First-principles data

Compound  Space group  System  Functional  Remark  Result
wurtzite Al0.75Sc0.25N with Ca on 8.33% of the cation sites and Zr on 8.33% of the cation sites  -  stress-free, one quasi-random Al28Sc12Zr4Ca4N48 cell, uniform polarization reversal through the layered hexagonal structure  LDA  the same calculation in r2SCAN+rVV10 missed its lab check; real films switch at far lower fields  intrinsic E_c from the steepest slope of the path (forward) 7.0 MV/cm; backward intrinsic coercive field (maximum-slope estimate from the switching path) 6.3 MV/cm
α-cristobalite SiO2(101) with 4.9 OCH3 per nm²  -  C atom (in C6H6N; bonded to 2 C and N) of reacted aniline (split into C7H9N (with CH3 from the slab, with no bond to the surface) and H (on O)), coverage 0.61 per nm²  r²SCAN ΔSCF on r²SCAN+rVV10 geometries  its lab check passed, but had no case like this; other products may be lower  BE(C 1s) relative to E_vac of the surface prior to adsorption (single-line experimental calibration) 290.31 eV
V_Al near the SiO2/Al0.25Ga0.75N interface on the polar faces of Al0.25Ga0.75N  -  1.4 Å inside Al0.25Ga0.75N from its N-polar (000-1) interface with SiO2 (interface 2), bonded to 4 N  r2SCAN  one site in one model; the defect moves or rebonds away from this site; includes a wider rearrangement of the stack; the same calculation in HSE06 missed its lab check  (+1/0) charge transition level above the VBM of Al0.25Ga0.75N 1.46 eV; (0/-1) charge transition level above the VBM of Al0.25Ga0.75N 0.98 eV
amorphous Si2N2O surface with 1.7 NH2/nm², 3.4 OH/nm² and 3.4 NH/nm²  -  etch step (*N)(*O)2SiF + HF(g) + H2O(g) → (*O)2SiF2 + *NH + H2O(g) (HF breaking the Si-N back bond, with H2O as the proton's relay), initial d(Si–F) = 1.59 Å, d(Si–O) = 1.62 and 1.62 Å, d(Si–N) = 1.70 Å at the reacting Si, cleaved bond 1.70 Å, cell area 1.18 nm²  HSE06-D3(BJ)//r²SCAN+rVV10  one patch of a glass that a learned potential made; one site of one small amorphous model; the surface is metastable, as it has a lower form  calculated band gap of the thin slab before the reaction step, including surface states 5.28 eV; highest occupied level of the slab relative to the vacuum level before reaction -6.67 eV; vacuum-referenced lowest unoccupied eigenvalue of the slab prior to the step -1.39 eV
β-Si3N4(0001) surface terminated with 6.0 NH2 and 6.0 NH per nm²  -  band of the antisymmetric N-H stretch of NH2 bonded to Hf (3 modes per cell) at the reacting site before the step N-H* + N-Hf(NH2)3* → (N)2Hf(NH2)2* + NH3 (earlier: HfCl4 binds at N-H and loses Cl as HCl, then NH3 replaces the grafted group's Cl with NH2, releasing HCl (three times)), lateral cell size 1.5 nm²  PBEsol  such values missed their lab check in r2SCAN+rVV10  intensity-weighted harmonic frequency ΣI_iω_i/ΣI_i 3484 cm^-1
the reaction Rh(hfac)(CO)2* + O* → Rh(CO)2* + CF3C(O)2CHC(CF3)O* on Rh(111) precovered with 7.6 O per nm²  -  1.57 nm² cell, hfac: hexafluoroacetylacetonate  harmonic transition-state theory on r²SCAN+rVV10//rev-vdW-DF2  the same calculation in rev-vdW-DF2 missed its lab check on clean surfaces' barriers; the layer rearranges into a higher form than its reference, and a lower one may exist; the layer has a lower arrangement that the search missed; the search may have missed a lower arrangement of the layer; the barrier may be too low, as DFT didn't follow the whole path; DFT didn't follow the whole path; the slab's lower magnetic state isn't used; may be too fast, as any rise to the separated fragments isn't counted  log10 of the forward rate coefficient in s⁻¹ per surface site at 200 °C, for unit coverages of the reactants -2.9; log10 of the forward rate coefficient in s⁻¹ per surface site at 300 °C, for unit coverages of the reactants -0.3; log10 of the forward rate coefficient in s⁻¹ per surface site at 400 °C, for unit coverages of the reactants 1.5
the reaction 7 AlH3(N(CH3)3)(g) + 4 Ti(CH3)Cl3(g) → Al3Ti(s) + 3 TiCl4(g) + 4 AlH2(CH3)(g) + 7 N(CH3)3(g) + 13/2 H2(g)  -  -  rev-vdW-DF2  this method missed its lab check, putting depositions too far uphill  ΔE_rxn (electronic) 2.19 eV; Gibbs reaction energy at 200 °C, all gases at 1 bar each -4.17 eV; Gibbs reaction energy at 300 °C, all gases at 1 bar each -5.38 eV; Gibbs reaction energy at 400 °C, all gases at 1 bar each -6.59 eV
gaseous NiH(iPr-amd)  -  name: (N,N'-diisopropylacetamidinato)hydridonickel  G0W0@ωB97X-D3(BJ)//ωB97X-D3(BJ)  not checked against measurements  ionisation energy of occupied level 43, counted from the highest, degenerate levels grouped 18.8 eV; ionisation energy of occupied level 44, counted from the highest, degenerate levels grouped 20.2 eV; ionisation energy of occupied level 45, counted from the highest, degenerate levels grouped 22.3 eV; ionisation energy of occupied level 46, counted from the highest, degenerate levels grouped 23.5 eV; ionisation energy of occupied level 47, counted from the highest, degenerate levels grouped 23.6 eV; ionisation energy of occupied level 48, counted from the highest, degenerate levels grouped 25.0 eV
a-InGaZnO (In:Ga:Zn = 1:3:2)  -  Ga atom (bonded to 4 O; 3.47 Å from the defect) at an O vacancy (charge 0; the missing O was bonded to 2 In and 1 Ga; nearest metals In at 1.3 Å, In at 1.8 Å, Ga at 2.9 Å, Zn at 3.3 Å and Zn at 3.5 Å)  r2SCAN  such values missed their lab check; a learned potential made the glass  ⁷¹Ga quadrupole coupling constant (C_Q) 9.6 MHz; EFG asymmetry parameter η 0.35
reaction MoO2(acac)2* → MoO2(acac)* + acac* on Mo(110) precovered with 24.0 B per nm²  -  1.75 nm² cell, acac: acetylacetonate  harmonic transition-state theory on RPBE//rev-vdW-DF2  the search may have missed a lower arrangement of the layer; the saddle is mainly another motion than the bond's breaking; may be too fast, as any rise to the separated fragments isn't counted  base-10 logarithm of the reactive sticking coefficient at 300 °C -9.7
the reaction (EtCp)* → cyclo[C(CHCH3)CHCHCHCH]* + H* on Al-terminated NiAl(100)  -  -  harmonic transition-state theory on RPBE//rev-vdW-DF2  -  log10 k_fwd (s⁻¹) at 200 °C 5.0; log10 k_fwd (s⁻¹) at 300 °C 6.4; log10 k_fwd (s⁻¹) at 400 °C 7.4; log10 of the backward rate constant in site⁻¹ s⁻¹ at 300 °C and unit coverages 3.9
wurtzite GaN  P63mc  P on N's site next to interstitial Ga, in its lowest form at each charge  HSE06  not checked against measurements  minimum principal component of the elastic dipole tensor, charge state +1, Fermi level at the valence band maximum (positive for expansion) 28.6 eV; intermediate principal value of the elastic dipole tensor (positive = expansive) for charge state +1, Fermi level at the VBM 38.7 eV; largest principal value of the elastic dipole tensor in charge state +1 with the Fermi level at the VBM (positive for lattice expansion) 54.6 eV